Calculations on BeBrCl (Ima2, no. 46) with PBE+D3(BJ) (remark: without LO-TO splitting) yield a highest zone-center phonon of 649 cm⁻¹.
With HSE06@PBE, we obtain for SiMoN2Cl4 (Amm2, no. 38) a theoretical band gap of 3.1 eV.
With GGA-PBE, we obtain for ordered CrHf0.5Zr0.5N2 (Cmmm, no. 65) (-1.5% (001) biaxial strain) a density of states within about 0.2 eV of the Fermi level of 0.353 states/eV per atom, a spin polarisation near the Fermi level of 15.86 %, a largest spin moment on one atom of 2.699 μB, an energy relative to the unstrained cell of 8.191 meV/atom and a mean in-plane stress, positive in tension of -8.119 GPa.
Calculations on ZrTaNbN3 (Imm2, no. 44) with rev-vdW-DF2 yield a theoretical band gap of 0.0 eV.
Calculations on LiBiHf2O6 (I-42m) (at 4 GPa) with GGA-PBE yield an electron effective mass of 0.44 electron masses.
With r²SCAN, we obtain for Cd2CrMoO8 (I-4m2, no. 119) (remark: doubtful) an electron effective mass of 4.08 electron masses.
Calculations on a freestanding sheet of VReS4 (under an in-plane biaxial strain of -1%) with LDA (VWN) yield a hole mass (harmonic mean over directions) of 2.570 m_e.
With GGA-PBEsol, we obtain for Sc4AlN5 (R-3m) (-1.2% biaxial strain in the (0001) plane) a volume of 10 Å³ per atom.